Simulation summary

compound  system  method  substitution energy [eV]
M-type lutetium tantalate  hafnium dopant on a lutetium site, site fraction 1/4  r2SCAN+D3(BJ)  2.1